When SrIn$_2$Sn$_2$ [#164] is calculated with r²SCAN, the unscreened plasma energy of free electrons is 2.46 eV, the least unscreened plasma energy over polarisations is 1.77 eV, the lowest plasmon is 11.70 eV, the sunlight absorbed by an opaque piece is 48 %, the daylight through a 10 nm film is 13 % and the width of hyperbolic range is 0.00 eV.